Computed values

| formula | symmetry | functional | shear modulus of elasticity [GPa] | Young's modulus (Y) [GPa] | measured |
|---|---|---|---|---|---|
| TlTeS | P1 | r²SCAN+rVV10 | 11 | 28 | - |
| ScP | P63/mmc | r²SCAN | 69 | 169 | - |
| hexagonal Zr₂Fe₃Ge | P6₃/mmc | GGA-PBEsol | 96 | 245 | - |
| tetragonal ZrTiPd | P4/nmm | r²SCAN+rVV10 | 48 | 128 | - |
| monoclinic ZnMoO₄ | P2/c | r²SCAN | 38 | 104 | - |
| orthorhombic ZrTe₅ | Cmcm | r²SCAN+rVV10 | 12 | 31 | Young's modulus 110 GPa (orthorhombic, single crystal, 298 K, approximate value, flexural mode, vibrating reed) |
| cubic Ti₃Zn₃N | Fd3̄m | r²SCAN | 101 | 247 | - |
| Rb3BiSe3 | P213 | r²SCAN+rVV10 | 8 | 20 | - |